At the PET-MAD-S 1.6 (machine-learned potential) level, Cd5HgSSe5 (space group R3) shows a lowest optical phonon at the zone centre (negative if imaginary) of 28.03 cm⁻¹.
According to DFT-r2SCAN, Rb2MgCl2Br2 (space group I4/mmm) has a lowest optical phonon at the zone centre (negative if imaginary) of 50.01 cm⁻¹.
According to rigid-ion Morse (force field), Mg4Zn3O7 (space group R-3m) has a lowest optical phonon at the zone centre (negative if imaginary) of 74.54 cm⁻¹.
According to SevenNet-0 (machine-learned potential), Hf2GeSiO8 (space group I-4) has a lowest optical phonon at the zone centre (negative if imaginary) of 119.3 cm⁻¹.
At the DFT-r2SCAN level, WCo4Pt (space group F-43m) (remark: doubtful: the run may have ended in a false, metastable or unconverged electronic or spin state) shows a lowest optical phonon at the zone centre (negative if imaginary) of -275.6 cm⁻¹.
According to MACE-MPA-0 (machine-learned potential), ordered Ba0.5Sr0.5RuO3 (space group Imm2) has a lowest optical phonon at the zone centre (negative if imaginary) of -30.82 cm⁻¹.
According to rev-vdW-DF2, GaBiSe2Te (space group P3m1) has a lowest optical phonon at the zone centre (negative if imaginary) of 24.63 cm⁻¹.
At the r2SCAN+rVV10 level, Mo2SnS2Se4 (space group P3m1) shows a lowest optical phonon at the zone centre (negative if imaginary) of -52.53 cm⁻¹.
According to PET-OMat-S (machine-learned potential), Co5Te8 (space group C2/m) has a lowest optical phonon at the zone centre (negative if imaginary) of 66.62 cm⁻¹.
At the PET-OMAD-S (machine-learned potential) level, Cu2SiSe3 (space group Cmc2_1) shows a lowest optical phonon at the zone centre (negative if imaginary) of 45.21 cm⁻¹.
According to SevenNet-0 (machine-learned potential), Pt3CoCu6Al2 (space group Cm) has a lowest optical phonon at the zone centre (negative if imaginary) of 57.14 cm⁻¹.
At the SevenNet-l3i5 (machine-learned potential) level, BaMg2LaMn (space group P4/mmm) shows a lowest optical phonon at the zone centre (negative if imaginary) of -92.95 cm⁻¹.